Calculated properties

According to CAM-B3LYP, In6WO12 (space group R-3) (+1.5% biaxial strain in the (11-20) plane) has a computed smallest direct gap of 6.701 eV.
According to MEAM (force field), CoV (space group Pm-3m) (+3% uniaxial deformation along [111]) has a volume of 11.5 Å³ per atom.
According to GGA-PBEsol, Co3NiPd4 (space group Pmm2) (-1% uniaxial deformation along [010]) has a lattice constant a of 2.661 Å, a lattice constant b of 4.188 Å, a lattice constant c of 9.081 Å, a density of 10.85 g/cm³, a mean distance to the nearest neighbour of 2.560 Å and a shortest distance from Pd to its first shell of neighbours of 2.558 Å.
At the r²SCAN level, GaIn6P7 (space group R3) shows a lattice constant a of 10.92 Å, a lattice constant c of 10.11 Å, a density of 4.655 g/cm³ and a mean distance to the nearest neighbour of 2.487 Å.
According to r2SCAN+rVV10, SSb2Te2 (space group P2/m) (+2% [010] uniaxial strain, lateral dimensions fixed) has a median energy of the optical transitions of 1.846 eV, an energy relative to the unstrained cell of 2.838 meV/atom and a uniaxial stress, positive in tension of 1.522 GPa.
According to PET-OMat-S (machine-learned potential), Hf2Mn3Ni (space group R-3m) has a volume of 13.8 Å³ per atom.
At the rVV10 level, C12H14Cl4N4O2Pt (space group P-1) (at 4.5 GPa) shows a computed band gap of 1.54 eV.
According to SevenNet-0 (machine-learned potential), VW4Ge3 (space group I4/mcm) (-1.5% biaxial strain in the (001) plane) has a volume of 14.9 Å³ per atom.